DFT results

## rhombohedral Ca3Pb4S7 (space group R3), carriers: holes
HSE06 with spin-orbit coupling where it matters, at 300 K results
hole density-of-states effective mass (HSE06): 0.98 m_0

## orthorhombic MgSiAs2 (space group Pna2_1), carriers: holes
HSE06 with spin-orbit coupling where it matters, at 300 K results
hole density-of-states effective mass (HSE06): 0.53 m_0

## orthorhombic ordered Ga0.5Al0.5P (space group Pna2_1), carriers: holes
HSE06 with spin-orbit coupling where it matters, at 300 K results
hole density-of-states effective mass (HSE06): 0.75 m_0

## monoclinic AgBeAlSe3 (space group P2_1), carriers: holes
HSE06 with spin-orbit coupling where it matters, at 300 K results
hole density-of-states effective mass (HSE06): 1.12 m_0

## tetragonal Mg4As2Te (space group I-4m2)
HSE06 with spin-orbit coupling where it matters, at 300 K results
hole density-of-states effective mass (HSE06): 0.75 m_0

## orthorhombic TmAuS2 (space group Pnma)
HSE06 with spin-orbit coupling where it matters, at 300 K results
remark: without spin-orbit coupling
hole density-of-states effective mass (HSE06): 2.69 m_0

## orthorhombic ordered In0.5Al0.5P (space group Pmc2_1)
HSE06 with spin-orbit coupling where it matters, at 300 K results
hole density-of-states effective mass (HSE06): 0.67 m_0

## tetragonal CdBeSe2 (space group I-42d)
HSE06 with spin-orbit coupling where it matters, at 300 K results
hole density-of-states effective mass (HSE06): 0.65 m_0

## tetragonal Ag4Zn7Al4GeTe16 (space group P-4), carriers: holes
HSE06 with spin-orbit coupling where it matters, at 300 K results
hole density-of-states effective mass (HSE06): 0.79 m_0

## trigonal MgBe4Se2S3 (space group P3m1)
HSE06 with spin-orbit coupling where it matters, at 300 K results
hole density-of-states effective mass (HSE06): 0.98 m_0

## Be3TeSe2 (space group Imm2)
HSE06 with spin-orbit coupling where it matters, at 300 K results
hole density-of-states effective mass (HSE06): 0.52 m_0

## tetragonal Al2GeTe (space group I-42d)
HSE06 with spin-orbit coupling where it matters, at 300 K results
hole density-of-states effective mass (HSE06): 0.39 m_0

## orthorhombic BaCd2Te3 (space group Pmn2_1), carriers: holes
HSE06 with spin-orbit coupling where it matters, at 300 K results
hole density-of-states effective mass (HSE06): 0.58 m_0

## orthorhombic ordered BeTe0.25S0.75 (space group Pmn2_1)
HSE06 with spin-orbit coupling where it matters, at 300 K results
hole density-of-states effective mass (HSE06): 0.73 m_0

## orthorhombic Rb3Y3Se4S2 (space group Cmcm), carriers: holes
HSE06 with spin-orbit coupling where it matters, at 300 K results
hole density-of-states effective mass (HSE06): 1.51 m_0

## Mg9Sb2AsN3 (space group Cmmm), carriers: holes
HSE06 with spin-orbit coupling where it matters, at 300 K results
hole density-of-states effective mass (HSE06): 0.41 m_0